Computed values

## Ti5NbRu4 (P4/mmm, no. 123)
r2SCAN results
NN Ti–Ru separation: 2.64 Å
NN Ti–Nb separation: 2.85 Å

## Y6SnSe2S3 (C2/m)
r2SCAN results
electronic density of states N(EF) with SO coupling: 0.31 per eV per atom

## HfTiP2 (P-3m1)
r2SCAN results
resistivity × MFP, worst axis: 43.2 ×10⁻¹⁶ Ω m²

## Mg3Cu8Sn (R3m, no. 160)
r2SCAN results
average volume of magnesium atoms by Bader partitioning: 6.1 Å³
average volume of copper atoms by Bader partitioning: 16.1 Å³
average volume of tin atoms by Bader partitioning: 22.6 Å³

## Ca2Ir4Ga3Sn (P-4m2, no. 115)
r2SCAN results
PDOS(EF) of calcium 3d orbitals per eV per atom of Ca: 0.20
PDOS(EF) of iridium 5d orbitals per eV per atom of Ir: 0.40
PDOS(EF) of gallium 4s orbitals per eV per atom of Ga: 0.060
PDOS(EF) of gallium 4p orbitals per eV per atom of Ga: 0.32
PDOS(EF) of tin 5s orbitals per eV per atom of Sn: 0.047
PDOS(EF) of tin 5p orbitals per eV per atom of Sn: 0.36

## Na5CrCl8 (Cmmm)
r2SCAN+U+rVV10 results
asymptotic Curie temperature: 0.084 K

## Ni9InAl2 (P4/mmm)
r2SCAN results
resistivity × MFP, worst axis: 15.3 ×10⁻¹⁶ Ω m²
spin polarization P of the electric current: 14 %

## barium zinc fluoride (Pnma, no. 62)
r2SCAN results
effective hole mass parallel to a: 3.2 m₀
hole effective mass along b: 4.9 m₀
c-axis hole effective mass: 35 m₀

## MgMnO4 (C222_1, no. 20)
r2SCAN+U results
crystal density: 3.33 g/cm3

## iron(III) phosphate (Pc, no. 7)
r2SCAN+U results
hole effective mass along b: 6.1 m₀
hole eff. mass (10° from [101]): 15 m₀

## C22H18CuN2O18Yb2 (P-1, no. 2)
r2SCAN+rVV10 results
24 component of the elastic stiffness tensor in Voigt notation: 1.3 GPa
25 component of the elastic stiffness tensor in Voigt notation: 2.5 GPa
26 component of the elastic stiffness tensor in Voigt notation: 0.0 GPa
34 component of the elastic stiffness tensor in Voigt notation: 0.0 GPa
35 component of the elastic stiffness tensor in Voigt notation: 7.2 GPa
36 component of the elastic stiffness tensor in Voigt notation: 4.2 GPa

## Rb2HgBr3Cl (Immm)
r2SCAN+rVV10 shifted to the HSE06 gap results
zero-frequency electronic refractive index: 1.86
electronic contribution to the dielectric constant: 3.46
refractive index at 589 nm: 1.95
long-wavelength birefringence: 0.064
birefringence at 589 nm: 0.087
direct absorption edge (α = 1 μm⁻¹): 3.09 eV